Simulation summary

Li2PbGeS3Se (Cmm2), Cm order with 44% unlike pairs | r²SCAN | electron effective mass 0.41 mₑ
GaS2 (P-1) | HSE06+D3 | cell volume per atom 23.3 Å³ per atom
ordered NbMo0.5W0.5Se4 (Pm), -2% biaxial strain parallel to (001) | GFN1-xTB (tight binding) (remark: doubtful: it relaxed to a cell whose proportions differ from the given one's by over 8%) | electronic DOS in a window of about ±0.4 eV centered on the Fermi energy 0.631 states/eV per atom | ΔE vs. the undeformed cell 6.636 meV atom⁻¹ | half-trace of the in-plane stress tensor (compression negative) -3.038 GPa
CoRu5Sn6 (C2/m) | r²SCAN | calculated E_gap 0.00 eV
Ag5Sn (Amm2) | r²SCAN | electronic DOS in a window of about ±0.2 eV centered on the Fermi energy 0.267 states/eV per atom
Hg3Mg4S3Te4 (R3m) | r²SCAN | formation enthalpy -0.79 eV atom⁻¹
Ba2CdAs2 (Ibam), at the lattice parameters of Ba2MgAs2 | r²SCAN | directionally averaged hole effective mass (harmonic mean) 0.514 mₑ
Ti5WIr4 (P4/mmm) | MACE-MPA-0 (machine-learned potential) | cell volume per atom 15.2 Å³ per atom
ZnCdHg4Se2Te4 (C2) | HSE | electron effective mass 0.31 mₑ
V3Mo5 (P4/mmm) | PET-OMat-S (machine-learned potential) | cell volume per atom 14.8 Å³ per atom
Cu2AlGaO4 (R-3m) | r²SCAN | G_Hill 76.32 GPa | Hill Young's modulus E_H 200.8 GPa | stiffness matrix element C11 286.2 GPa | stiffness matrix element C12 88.12 GPa | stiffness matrix element C13 100.5 GPa
CeCuHf2N4 (Cmcm) | GGA-PBEsol | net spin moment 0.05 μB/atom